DFT results

Ag₂NaKC₄N₄ (P2/m, No. 10), at 2 GPa by DFT-PBEsol => lattice constant a 6.470 angstrom, unit cell dimension b 3.598 angstrom, c 8.697 angstrom, crystal density 3.135 g/cm³, mean nearest-neighbour distance 1.540 angstrom, shortest Ag–X distance (X in the first shell) 2.007 angstrom
MnTiSb (P4/nmm, No. 129) by DFT-r2SCAN => lattice constant a 4.118 angstrom, c 6.057 angstrom, crystal density 7.260 g/cm³, mean nearest-neighbour distance 2.564 angstrom
VZn₂AcN₄ (I4̄2m, No. 121), -2% uniaxial strain along [001] by DFT-r2SCAN => lattice constant a 5.402 angstrom, c 7.202 angstrom, crystal density 7.345 g/cm³, mean nearest-neighbour distance 1.982 angstrom, shortest Zn–X distance (X in the first shell) 2.090 angstrom, longest Zn bond length in the first coordination shell 2.090 angstrom
ZrAl₂N₂ (C2/m, No. 12) by r²SCAN+D3(BJ) => lattice constant a 5.148 angstrom, unit cell dimension b 2.977 angstrom, c 7.684 angstrom, crystal density 5.011 g/cm³, mean nearest-neighbour distance 2.028 angstrom, avg. distance from Zr to its 6 NNs 2.382 angstrom
ScAg₂NaCl₆ (R3̄, No. 148), +1% uniaxial strain along [1-100] by DFT-r2SCAN => lattice constant a 6.888 angstrom, c 17.66 angstrom, crystal density 3.432 g/cm³, mean nearest-neighbour distance 2.551 angstrom, shortest Sc–X distance (X in the first shell) 2.497 angstrom, longest Sc bond length in the first coordination shell 2.500 angstrom
MoTi₃CN (Imm2, No. 44) by DFT-r2SCAN => lattice constant a 4.155 angstrom, unit cell dimension b 4.247 angstrom, c 8.713 angstrom, crystal density 5.736 g/cm³, mean nearest-neighbour distance 2.036 angstrom
Mg₅CaP₄ (P3̄m1, No. 164) by DFT-r2SCAN => lattice constant a 4.187 angstrom, c 13.49 angstrom, crystal density 2.314 g/cm³, mean nearest-neighbour distance 2.618 angstrom, shortest Ca–X distance (X in the first shell) 2.999 angstrom, longest Ca bond length in the first coordination shell 2.999 angstrom
Ni4Au (C2/m) by DFT-r2SCAN => lattice constant a 4.539 angstrom, unit cell dimension b 2.618 angstrom, c 10.43 angstrom, crystal density 11.69 g/cm³, mean nearest-neighbour distance 2.470 angstrom, avg. distance from Au to its 12 NNs 2.681 angstrom